First-principles data

crystal  space group  method  lowest optical phonon at the zone centre (negative if imaginary) [cm⁻¹]
HfZrO4  Pc  DFT-PBEsol  125.8